HSE06 predicts that a sodium dopant on a germanium site in Sc5Ge3 (space group P63/mcm) (1 in 12) has a density of states N(E) averaged over approximately E_F ± 0.4 eV of 0.503 states/eV per atom.

r2SCAN predicts that a palladium dopant on a copper site in Au2CuIn2Sn (space group P-4m2) (1 in 4) has a density of states N(E) averaged over approximately E_F ± 0.4 eV of 0.369 states/eV per atom.

r2SCAN gives As substituting for Si (site 1 of 2) in SrCaAuSi3 (space group Fmmm) (1 in 12) a density of states N(E) averaged over approximately E_F ± 0.4 eV of 0.222 states/eV per atom.

LDA predicts that CuTl2PbN6O12 (space group Fmmm) has a density of states N(E) averaged over approximately E_F ± 0.4 eV of 0.223 states/eV per atom and a largest local spin magnetic moment μ_spin of 0.000 Bohr magnetons.